First-principles data

hybrid DFT (HSE06) run on Ni2CoGaO6 (R3), +2% (0001) biaxial strain finished: magnetic moment = 0.2 μB/atom